indium gallium sulfide In$_{3}$GaS$_{4}$ (Cm), (100) in-plane biaxial strain of +1% | HSE06+D3(BJ) | computed lowest direct band-gap energy E$_{dir}$ 1.540 eV
rubidium sodium bromide Rb$_{2}$Na$_{3}$Br$_{5}$ (C2/m), +1% [001] uniaxial strain, lateral dimensions fixed | HSE | computed lowest direct band-gap energy E$_{dir}$ 5.173 eV